DFT results

With PBEsol on r²SCAN geometries, we obtain for Os dissolved in CoSi2 (#225) (element-rich limits at μi = μi(pure element) or where a vacancy formation energy reaches zero, other compounds neglected) (remark: the same calculation in r2SCAN missed its lab check; this route is in doubt) an activation energy for Co-vacancy-mediated diffusion at equilibrium under Co-rich conditions, referenced to the most stable site of 5.62 eV and an equilibrium activation energy for diffusion by the Co vacancy mechanism, relative to its most stable site (Si-rich limit) of 2.62 eV.
Calculations on Ir on Al's site in RhAl (Pm-3m) with optB86b-vdW on r²SCAN geometries (remark: not checked against measurements) yield a dissolution energy of Ir with elemental bulk Ir and Al as reference states of 3.13 eV.